Simulation summary

V_Te⁰ (next to 3 Ni) in PtNiTe₂ (R3m, #160) ((0001) biaxial strain ε = +1.5%, 28-atom cell, relative to the pure elements) was studied in rev-vdW-DF2, where its energy of formation equals 1.95 eV.
Oᵢ⁰ in CuO (P4₂/mmc, #131) (supercell size: 32 atoms, chemical potential limit: O-rich) was studied in PBEsol (remark: doubtful), where its energy of formation equals 1.66 eV.